First-principles data

gaseous InCl2(NC4H8), name: dichloro(pyrrolidino)indium
functional: G0W0@ωB97X-D3(BJ)//ωB97X-D3(BJ)
remark: not checked against measurements
binding energy of occupied level 14 (counted from the highest, with levels of like energy grouped): 16.3 eV
binding energy of occupied level 15 (counted from the highest, with levels of like energy grouped): 17.1 eV
binding energy of occupied level 16 (counted from the highest, with levels of like energy grouped): 19.4 eV
binding energy of occupied level 17 (counted from the highest, with levels of like energy grouped): 19.5 eV
binding energy of occupied level 18 (counted from the highest, with levels of like energy grouped): 23.4 eV
binding energy of occupied level 19 (counted from the highest, with levels of like energy grouped): 23.8 eV

gaseous ZnEt(NiPr2), name: (diisopropylamido)(ethyl)zinc
functional: G0W0@ωB97X-D3(BJ)//ωB97X-D3(BJ)
remark: not checked against measurements
binding energy of occupied level 14 (counted from the highest, with levels of like energy grouped): 15.1 eV
binding energy of occupied level 15 (counted from the highest, with levels of like energy grouped): 15.5 eV
binding energy of occupied level 16 (counted from the highest, with levels of like energy grouped): 15.8 eV
binding energy of occupied level 17 (counted from the highest, with levels of like energy grouped): 16.3 eV
binding energy of occupied level 18 (counted from the highest, with levels of like energy grouped): 16.3 eV
binding energy of occupied level 19 (counted from the highest, with levels of like energy grouped): 16.6 eV